First-principles data

G-type La2Si2O7 | DD-r²SCANH with spin-orbit coupling | calculated band gap 8.53 eV
NiPd5In2 (space group P4/nmm) | r²SCAN | volume 15.4 Å³ per atom
Ag2RhF6 (space group P42/mnm, tetragonal) | HSE | calculated band gap 0.90 eV
Mg2NbN3 (space group P21/c, monoclinic) | r²SCAN | bulk modulus 167 GPa
TiTa2WReB4C3 (space group P3m1) | r²SCAN | shear modulus 257 GPa | Young's modulus 613 GPa
Th2SbN (space group P4/nmm) | r²SCAN | calculated band gap 0.00 eV
CuAl2PN4 (space group I-42m), temperature: 300, mass of: Cu, mass: 27.0 | Boltzmann equation in PET-MAD, on a structure that the potential relaxed and DFT didn't, with Cu's mass set to 27 | mean lattice thermal conductivity at 300 K by the Boltzmann equation in a learned potential, with one element's mass changed 48.57 W/(m K) | lattice thermal conductivity in its best direction at 300 K by the Boltzmann equation in a learned potential, with one element's mass changed 60.21 W/(m K) | lattice thermal conductivity in its worst direction at 300 K by the Boltzmann equation in a learned potential, with one element's mass changed 42.75 W/(m K) | ratio of the best direction's lattice thermal conductivity to the worst's at 300 K by the Boltzmann equation in a learned potential, with one element's mass changed 1.41 | mean lattice thermal conductivity with one isotope of each element at 300 K by the Boltzmann equation in a learned potential, with one element's mass changed 48.74 W/(m K) | mean width of the phonons, as a share of their frequency, at 300 K by the Boltzmann equation in a learned potential, with one element's mass changed 0.98 %
Zr4Ru (space group I4/m, tetragonal), (130) surface | r²SCAN | surface energy 1.76 J/m²
Mn2GaAl(AsO4)4 (space group P-1, triclinic) | HSE | formation energy -1.67 eV per atom
Ni2TiO4 (space group Fd-3m, cubic) | r²SCAN+U | largest atomic moment 1.69 μB | lead of parallel spins over the best other order 1 meV per magnetic atom
LiTaNb2N4 (space group Pbcn, orthorhombic) | r²SCAN | shear modulus 196 GPa | Young's modulus 474 GPa
NaAgSiF6 (space group P21212, orthorhombic) | r²SCAN | net magnetic moment 0.00 μB per atom